## H/Si(001)-(2×1), band of the rock of SiH2 bonded to two Si (the lower in wavenumber of 2 such; one mode per cell) at the reacting site before the step H* + H* → H2(g) (with one atom from each of two neighbouring top atoms that aren't dimerised (SiH-H and SiH-H); each site atom also has an outer H), simulation cell of 2.4 nm²
rev-vdW-DF2 results
remark: less sure, as it couples to atoms that were held
harmonic vibrational frequency: 368 cm-1

## a-SiO₂ (4.1 OH/nm²), band of the rock of CH3 bonded to Si (mixed with the antisymmetric Si-C stretch of CH3 bonded to Si; motion of the slab's own bonds; the 3rd highest in wavenumber of 3 such; 3 modes per cell) at the reacting site after the step O-H* + SiMe3Cl → O-SiMe3* + HCl, simulation cell of 1.5 nm²
r2SCAN+rVV10 results
remark: such values missed their lab check in r2SCAN+rVV10; one small patch, and a learned potential made the glass; the product may have lower forms; less sure, as it couples to atoms that were held
intensity-weighted harmonic frequency ΣI_iω_i/ΣI_i: 675 cm-1
harmonic frequency ω of the deuterated analog (D for H): 526 cm-1